DFT results

| crystal | system | functional | remark | result |
|---|---|---|---|---|
| (101) surface of α-cristobalite SiO₂ with a single-silanol density of 4.9 nm⁻² | etch step (*CH2)(*O)2SiF + HF(g) + NH3(g) → (*CH2)(*O)SiF2 + *OH + NH3(g) (HF breaking the Si-O back bond, with NH3 as the proton's relay; CH2 in place of one of the site's O neighbours), 1.63 nm² cell | HSE06-D3(BJ)//r2SCAN+rVV10 with a CCSD(T) cluster correction | not checked against measurements; a lower adsorbed state, with the proton already passed, may exist | co-adsorption energy of the two reactant molecules (negative if bound) -1.30 eV |
| silicon (100)-(2×1) with a single hydrogen on each dimer atom | etch step (*Si)2(*SiH)SiH + H2O(g) + H2O(g) → (*Si)2(*SiH)Si(OH) + H2(g) + H2O(g) (H2O replacing H, with a second H2O as the proton's relay), 1.18 nm² cell | rev-vdW-DF2//r2SCAN+rVV10 | not checked against measurements | co-adsorption energy of both molecules before reaction (negative if bound) -0.56 eV; energy change of reaction, separated reactants to products after desorption -0.58 eV; energy of the adsorbed products relative to the separated reactants, before desorption -1.02 eV; desorption energy of the two gaseous products together 0.44 eV |